Task: estimate the hybrid DFT (HSE06) result for a (001)-oriented surface of Ge4SeS3 (Pm) (Se termination above Ge, from the bulk band edges).
Answer: ionisation energy 5.0 eV